Computed values

dissociative attachment of a free electron to IrOF$_{4}$ (gas phase, products IrOF$_{3}$⁻ and F) by ωB97M-V//ωB97X-D3(BJ) (remark: not checked against measurements; a ground state's spin is unsure) → thermodynamic energy threshold E$_{thr}$ at 0 K -1.70 eV
gas-phase dissociative electron attachment e⁻ + ZnH(NEtMe) → Zn(NEtMe) + H⁻ by r²SCAN-D4//ωB97X-D3(BJ) (remark: not checked against measurements) → thermodynamic energy threshold E$_{thr}$ at 0 K 2.75 eV
gas-phase dissociative electron attachment e⁻ + Hf(NMe2)2(OH) → Hf(NMe2)2 + OH⁻ by r²SCAN-D4//ωB97X-D3(BJ) (remark: not checked against measurements) → thermodynamic energy threshold E$_{thr}$ at 0 K 4.11 eV
gas-phase dissociative ionization e⁻ + WOF4(OMe2) → WOF3(OMe2)⁺ + F + 2 e⁻ by B2GP-PLYP-D3(BJ)//ωB97X-D3(BJ) (remark: not checked against measurements) → thermodynamic energy threshold E$_{thr}$ at 0 K 12.42 eV
gas-phase dissociative ionization e⁻ + isoprene → CH3CCH2 + C2H3⁺ + 2 e⁻, parent molecule: 2-methyl-1,3-butadiene by CCSD(T)//ωB97X-D3(BJ) → thermodynamic energy threshold E$_{thr}$ at 0 K 13.43 eV
gas-phase dissociative electron attachment e⁻ + MoCl4(OiPr) → MoCl3(OiPr) + Cl⁻ by r²SCAN-D4//ωB97X-D3(BJ) (remark: not checked against measurements) → thermodynamic energy threshold E$_{thr}$ at 0 K -0.94 eV
gas-phase dissociative ionization e⁻ + GaMe3(AsH3) → GaMe2(AsH3)⁺ + CH3 + 2 e⁻ by PBE0-D3(BJ)//ωB97X-D3(BJ) (remark: not checked against measurements) → thermodynamic energy threshold E$_{thr}$ at 0 K 8.39 eV
the gas-phase ion-pair formation e⁻ + AsS2 → AsS⁺ + S⁻ + e⁻ by CCSD(T)//ωB97X-D3(BJ) (remark: not checked against measurements) → thermodynamic energy threshold E$_{thr}$ at 0 K 8.31 eV
process e⁻ + AlH(NiPr$_{2}$) → AlH⁻ + NiPr$_{2}$ (DEA, gas phase) by r²SCAN-D4//ωB97X-D3(BJ) (remark: not checked against measurements) → thermodynamic energy threshold E$_{thr}$ at 0 K 2.12 eV
the gas-phase ion-pair formation e⁻ + Ir(Me-amd)(C2H4) → Ir(C2H4)⁺ + Me-amd⁻ + e⁻, Me-amd: N,N'-dimethylacetamidinato by r²SCAN-D4//ωB97X-D3(BJ) (remark: not checked against measurements) → thermodynamic energy threshold E$_{thr}$ at 0 K 9.57 eV
the gas-phase dissociative electron attachment e⁻ + CI → C + I⁻ by CCSD(T)//ωB97X-D3(BJ) (remark: not checked against measurements) → thermodynamic energy threshold E$_{thr}$ at 0 K -0.30 eV
formation of the SiHFCl⁺/H⁻ ion pair in electron collisions with free SiH$_{2}$FCl molecules by B2GP-PLYP-D3(BJ)//ωB97X-D3(BJ) (remark: not checked against measurements) → thermodynamic energy threshold E$_{thr}$ at 0 K 11.40 eV
dissociative attachment of a free electron to an isolated CBr molecule producing C and Br⁻ by B2GP-PLYP-D3(BJ)//ωB97X-D3(BJ) (remark: not checked against measurements) → thermodynamic energy threshold E$_{thr}$ at 0 K 0.04 eV
the gas-phase dissociative ionization e⁻ + Se(iPr)Cl → Se(iPr)⁺ + Cl + 2 e⁻ by ωB97M-V//ωB97X-D3(BJ) (remark: not checked against measurements) → thermodynamic energy threshold E$_{thr}$ at 0 K 11.24 eV
gas-phase dissociative electron attachment e⁻ + Si(nPr) → Si⁻ + nPr by B2GP-PLYP-D3(BJ)//ωB97X-D3(BJ) (remark: not checked against measurements) → thermodynamic energy threshold E$_{thr}$ at 0 K 1.52 eV
gas-phase dissociative ionization e⁻ + InH2(OiPr) → InH2 + OiPr⁺ (rearranged) + 2 e⁻ by CCSD(T)//ωB97X-D3(BJ) (remark: not checked against measurements) → thermodynamic energy threshold E$_{thr}$ at 0 K 9.20 eV
gas-phase ion-pair formation e⁻ + In(MeCp)Me2 → In(MeCp)Me⁺ + CH3⁻ + e⁻ by B2GP-PLYP-D3(BJ)//ωB97X-D3(BJ) (remark: not checked against measurements) → thermodynamic energy threshold E$_{thr}$ at 0 K 8.21 eV
the gas-phase ion-pair formation e⁻ + InH2(NMe2) → InH2⁺ + NMe2⁻ + e⁻ by PBE0-D3(BJ)//ωB97X-D3(BJ) (remark: not checked against measurements) → thermodynamic energy threshold E$_{thr}$ at 0 K 8.87 eV
process e⁻ + CH$_{2}$FCF$_{2}$ → CF$_{2}$⁻ + CH$_{2}$F (DEA, gas phase), parent molecule: 1,1,2-trifluoroethyl radical by PBE0-D3(BJ)//ωB97X-D3(BJ) (remark: not checked against measurements) → thermodynamic energy threshold E$_{thr}$ at 0 K 2.30 eV
gas-phase dissociative ionization e⁻ + Ti(OMe)4 → Ti(OMe)3⁺ + OCH3 + 2 e⁻ by r²SCAN-D4//ωB97X-D3(BJ) (remark: not checked against measurements) → thermodynamic energy threshold E$_{thr}$ at 0 K 10.45 eV
the gas-phase dissociative ionization e⁻ + CH2F → CH2 + F⁺ + 2 e⁻ by PBE0-D3(BJ)//ωB97X-D3(BJ) (remark: not checked against measurements) → thermodynamic energy threshold E$_{thr}$ at 0 K 22.55 eV
gas-phase dissociative electron attachment e⁻ + GaMeF2 → GaMeF + F⁻ by PBE0-D3(BJ)//ωB97X-D3(BJ) (remark: not checked against measurements) → thermodynamic energy threshold E$_{thr}$ at 0 K 2.10 eV
dissociative attachment of a free electron to TaO$_{2}$F (gas phase, products TaO$_{2}$⁻ and F) by CCSD(T)//ωB97X-D3(BJ) (remark: not checked against measurements) → thermodynamic energy threshold E$_{thr}$ at 0 K 3.54 eV
gas-phase dissociative electron attachment e⁻ + SiMe2(NH2)2 → SiMe(NH2)2⁻ + CH3 by ωB97M-V//ωB97X-D3(BJ) (remark: not checked against measurements) → thermodynamic energy threshold E$_{thr}$ at 0 K 3.21 eV